Simulation summary

MgZn2O3 (Cc); DFT-PBEsol; a-axis lattice constant 9.740 Å; unit-cell parameter b 5.623 Å; c 6.141 Å; volumetric mass density 4.741 g/cm³; average nearest-neighbor distance 1.969 Å; lattice angle β of the conventional cell 122.2 °